First-principles data

With PET-OMAD-S (machine-learned potential), we obtain for InAl5As6 [No. 5] a wavenumber of the lowest-lying optical phonon at the Brillouin zone centre (negative if imaginary) of 62.07 cm-1.